DFT results

DD-PBE0 + transition-state theory with r2SCAN prefactors gives an interstitial O2 molecule in amorphous In-Ga oxide (In:Ga = 1:2) (mean over sites beside voids) (remark: a learned potential made the glass; not checked against measurements; it may sooner change its charge at most sites; a lower hop is often missed; one hop doesn't show how mobile it is) a log10 of the lowest-barrier hop's rate per second (charge 0, O2 moves to another place, at 100 °C) of -9.5, a log10 of the lowest-barrier hop's rate per second (charge 0, O2 moves to another place, at 250 °C) of -3.2 and a log10 of the lowest-barrier hop's rate per second (charge 0, O2 moves to another place, at 400 °C) of 0.2.
HSE06 (relaxed in HSE06) + transition-state theory with r2SCAN prefactors predicts that a-In$_2$O$_3$:O_i (mean value over the sites) (remark: a learned potential made the glass; not checked against measurements; it may sooner change its charge at most sites; a lower hop is often missed) has a log10 of the lowest-barrier hop's rate per second (charge 0, the O-O bond passes to another pair of O, at 100 °C) of -5.2, a log10 of the lowest-barrier hop's rate per second (charge 0, the O-O bond passes to another pair of O, at 250 °C) of 0.0 and a log10 of the lowest-barrier hop's rate per second (charge 0, the O-O bond passes to another pair of O, at 400 °C) of 2.9.
HISS + transition-state theory with r2SCAN prefactors predicts that amorphous indium zinc oxide (In:Zn = 1:2 in atomic ratio) with interstitial fluorine (mean value over the sites) (remark: a learned potential made the glass; not checked against measurements; a lower hop is often missed; one hop doesn't show how mobile it is) has a log10 of the lowest-barrier hop's rate per second (charge -1, F moves to another place, at 100 °C) of -0.6, a log10 of the lowest-barrier hop's rate per second (charge -1, F moves to another place, at 250 °C) of 3.3 and a log10 of the lowest-barrier hop's rate per second (charge -1, F moves to another place, at 400 °C) of 5.4.
HSE06 (relaxed in HSE06) + transition-state theory with r2SCAN prefactors predicts that an interstitial N2 molecule in amorphous InGaZnO4 (cooled at 270 K/ps) (mean over sites beside voids) (remark: a learned potential made the glass; not checked against measurements; a lower hop is often missed; one hop doesn't show how mobile it is) has a log10 of the lowest-barrier hop's rate per second (charge 0, N2 moves to another place, at 100 °C) of -13.8, a log10 of the lowest-barrier hop's rate per second (charge 0, N2 moves to another place, at 250 °C) of -6.3 and a log10 of the lowest-barrier hop's rate per second (charge 0, N2 moves to another place, at 400 °C) of -2.2.
DD-PBE0 + transition-state theory with r2SCAN prefactors predicts that missing oxygen atom in amorphous In-Al oxide with an In-to-Al atomic ratio of 2:1 (mean value over the sites) (remark: a learned potential made the glass; not checked against measurements) has a log10 of the lowest-barrier hop's rate per second (charge +2, the vacancy moves, at 100 °C) of 5.0 and a log10 of the lowest-barrier hop's rate per second (charge +2, the vacancy moves, at 250 °C) of 7.4.
HSE06 + transition-state theory with r2SCAN prefactors gives interstitial Cl in a non-crystalline In-Ga-Zn mixed oxide (In:Ga:Zn = 5:1:6 by moles of metal) (mean value over the sites) (remark: a learned potential made the glass; not checked against measurements; a lower hop is often missed; one hop doesn't show how mobile it is) a log10 of the lowest-barrier hop's rate per second (charge -1, Cl moves to another place, at 100 °C) of -8.3, a log10 of the lowest-barrier hop's rate per second (charge -1, Cl moves to another place, at 250 °C) of -2.2 and a log10 of the lowest-barrier hop's rate per second (charge -1, Cl moves to another place, at 400 °C) of 1.2.
DD-PBE0 + transition-state theory with r2SCAN prefactors predicts that interstitial H in amorphous In-Ga-Zn oxide (In:Ga:Zn = 2:1:3) (mean over sites) (remark: a learned potential made the glass; not checked against measurements; leaves out hops that are too fast for the theory, which lowers the mean) has a log10 of the lowest-barrier hop's rate per second (charge +1, the proton moves to another O, at 250 °C) of 8.2 and a log10 of the lowest-barrier hop's rate per second (charge +1, the proton moves to another O, at 400 °C) of 9.3.
HISS + transition-state theory with r2SCAN prefactors predicts that interstitial H in a non-crystalline In-Ga-Zn mixed oxide (In:Ga:Zn = 1:4:1 by moles of metal) (mean value over the sites) (remark: a learned potential made the glass; not checked against measurements; in r2SCAN it would probably ionise first at some sites) has a log10 of the lowest-barrier hop's rate per second (charge -1, H moves among the metals, at 100 °C) of -0.4.
r2SCAN + transition-state theory predicts that amorphous indium tantalum oxide (In:Ta = 5:1 in atomic ratio) with interstitial hydrogen (mean value over the sites) (remark: a learned potential made the glass; not checked against measurements) has a log10 of the lowest-barrier hop's rate per second (charge +1, the proton moves to another O, at 100 °C) of 5.6 and a log10 of the lowest-barrier hop's rate per second (charge +1, the proton moves to another O, at 250 °C) of 7.6.
HSE06 (relaxed in HSE06) + transition-state theory with r2SCAN prefactors gives a substitutional chlorine impurity (Cl_O) in an amorphous oxide of In and Zn in the atomic ratio 1:3 (mean value over the sites) (remark: a learned potential made the glass; not checked against measurements; a lower hop is often missed; one hop doesn't show how mobile it is) a log10 of the lowest-barrier hop's rate per second (charge +1, Cl moves to another place, at 100 °C) of -13.9, a log10 of the lowest-barrier hop's rate per second (charge +1, Cl moves to another place, at 250 °C) of -6.2 and a log10 of the lowest-barrier hop's rate per second (charge +1, Cl moves to another place, at 400 °C) of -1.9.
r2SCAN + transition-state theory gives amorphous indium scandium oxide (In:Sc = 5:1 in atomic ratio) with interstitial hydrogen (mean value over the sites) (remark: a learned potential made the glass; not checked against measurements; in r2SCAN it would probably ionise first at some sites) a log10 of the lowest-barrier hop's rate per second (charge -1, H moves among the metals, at 100 °C) of 2.1, a log10 of the lowest-barrier hop's rate per second (charge -1, H moves among the metals, at 250 °C) of 5.2 and a log10 of the lowest-barrier hop's rate per second (charge -1, H moves among the metals, at 400 °C) of 7.0.